First-principles data

Mo3Al2C (P4132), Zr substituting for Mo, 1 in 12; r²SCAN+D3(BJ)-ATM; substitution energy: -1.0 eV
LiNb3O8 (Cm), Pb substituting for Li, 1 in 4; PBEsol; substitution energy: 3.0 eV
tetragonal Y2O2BrI (P4mm), Br-site Se (Se_Br), on 1 of 4 sublattice sites; LDA (remark: doubtful: it includes the strain energy of another functional's geometry); substitution energy: 2.8 eV
6R-TaS2 (R3m), Bi substituting for S (site 4 of 4), 1 in 16; HSE06+D3(BJ); substitution energy: 2.1 eV
trigonal Sc3GeS2 (P-3m1), Ge-site Co (Co_Ge), on 1 of 4 sublattice sites; r²SCAN+rVV10; substitution energy: 2.7 eV
orthorhombic In4CuAg (Cccm), Cu-site Ni (Ni_Cu), on 1 of 6 sublattice sites; PET-OMat-S (machine-learned potential); substitution energy: -0.2 eV
NbIrCu4 (F-43m), Ru substituting for Cu, 1 in 16; PBEsol; substitution energy: 1.1 eV
monoclinic AlZnMg6 (C2/m), Zn-site Sn (Sn_Zn), on 1 of 4 sublattice sites; PET-MAD-S 1.6 (machine-learned potential); substitution energy: 0.0 eV
monoclinic Zr3Sr2O8 (C2/m), Zr-site Sc (Sc_Zr) (site 2 of 2), on 1 of 6 sublattice sites; r2SCAN; substitution energy: 2.9 eV
hexagonal NbZrHfN3 (P-6m2), Hf-site W (W_Hf), on 1 of 8 sublattice sites; MS-B86bl (remark: doubtful: it includes the strain energy of another functional's geometry); substitution energy: 3.5 eV
Y2Ni2O7 (Fd-3m), S substituting for O (next to 2 Ni), 1 in 28; vdW-DF (remark: doubtful: it includes the strain energy of another functional's geometry); substitution energy: 3.3 eV
hexagonal Al2PtIrMg4 (P-6m2), Pt-site Zn (Zn_Pt), on 1 of 4 sublattice sites; r2SCAN; substitution energy: 2.3 eV